DFT results

DFT-HSE06 gives rhombohedral Al2CdO4 (space group R-3) a calculated smallest valence-to-conduction band separation at the same k-point of 4.54 eV.
DFT-r2SCAN gives tetragonal InSm5Zn4 (space group P4/mmm) (remark: 4f moments left out; the magnetic order is undecided) a max. atomic moment of 0.10 Bohr magnetons, a J_s of 0.01 T, an absolute value of the spin polarization at E_F of 0.00 % and an energy of the lowest non-ferromagnetic order relative to the ferromagnetic state of 2 meV per magnetic atom.
r2SCAN+rVV10 predicts that the (102) surface of ScTe2 (space group Pnma) (remark: may be polar) has a surface energy of 0.47 J/m2.
DFT-r2SCAN gives tetragonal B2V3 (space group P4/mbm) an elongation of the Wulff shape of 1, a degree of flatness of the equilibrium particle shape of 1.064, a largest {hkl} Wulff area fraction of 38 %, a weighted surface energy γ̄ (Wulff shape) of 3.73 J/m2, a ΔE_f (5 nm particle) of -0.512 eV atom⁻¹ and a sphericity (Wulff construction) of 0.96.
DFT-r2SCAN gives tetragonal AlCuHg2S4 (space group I-42m) a CB to CB+1 separation ΔE at the CBM k-point of 2.92 eV, a closest approach in energy of the top valence band to the next lower band around the VBM of 0.00 eV, a minimum eigenvalue of the hole effective-mass tensor of 2.13 mₑ, a largest principal effective mass of holes of 2.63 mₑ, a splitting between the spin-up and spin-down valence band maxima of 0.00 eV and a separation ΔE between the top valence band and the next lower band at the hole band edge of 0.16 eV.
DFT-r2SCAN gives Ni2TiSi (space group Pnma) a bulk modulus K of 193 GPa.
DFT-r2SCAN gives monoclinic Na2O13Ti6 (space group C2/m) a total magnetic moment per atom of 0.00 μ_B/atom.
DFT-r2SCAN gives the (001) surface of ZrNbGe (space group I4/mmm) a work function φ of 2.98 eV.
DFT-r2SCAN predicts that orthorhombic Cu3LiSi (space group Cmcm) has a total magnetic moment per atom of 0.00 μ_B/atom.
r2SCAN+U gives orthorhombic O3ScV(111) (space group Ibca) (on: anion) an anion-site hydrogen adsorption energy ΔE_ads of -0.14 eV.
r2SCAN+U predicts that triclinic HfNi16O48Si15 (space group P1) has a formation enthalpy of -2.36 eV atom⁻¹.
DFT-r2SCAN gives tetragonal Rh2Si2Th(001) (space group I4/mmm) a surface energy of 1.76 J/m2.
DFT-r2SCAN gives the (411) surface of Dy3Sb5O12 (space group I-43m) (remark: perhaps lowered by a distortion) a surface energy of 0.94 J/m2.
r2SCAN+rVV10 predicts that rhombohedral AgS2Y (space group R3m) has a total magnetic moment per atom of 0.00 μ_B/atom.
DFT-r2SCAN predicts that monoclinic CeRuSn(100) (space group C2/m) has a surface energy of 0.78 J/m2.
DFT-r2SCAN gives monoclinic B4Co4MgSc(100) (space group P2_1/m) (non-spin-polarized) a work function φ of 2.18 eV.
r2SCAN+rVV10 gives hexagonal Ba2I6Sr (space group P-62m) a formation enthalpy of -2.05 eV atom⁻¹.
r2SCAN+U gives orthorhombic FeGaMgO4(211) (space group Imma) (remark: may be polar) a surface energy of 1.57 J/m2.
r2SCAN+U predicts that monoclinic O9V3Zr (space group Cc) has a theoretical density of 2.92 g/cm³ and a formation energy with respect to competing phases of 50 meV per atom.
DFT-HSE06 predicts that monoclinic As3Mg2PPb2 (space group C2) has a calculated band-gap energy of 0.60 eV.
DFT-r2SCAN gives Pd6AuZn (space group C2/m) an elongation of the Wulff shape of 1, a degree of flatness of the equilibrium particle shape of 1, a weighted surface energy γ̄ (Wulff shape) of 1.46 J/m2, a ΔE_f (5 nm particle) of -0.031 eV atom⁻¹ and a sphericity (Wulff construction) of 0.92.
DD-r2SCANH with spin-orbit coupling predicts that γ-Y2Si2O7 (space group P21/c) has a calculated band-gap energy of 8.45 eV.
r2SCAN+rVV10 gives tetragonal O4SZn(301) (space group I-4) a surface energy of 0.69 J/m2.
DFT-r2SCAN gives Zr8Si (space group I4/mmm) an average volume per atom of 21.8 Å3/atom.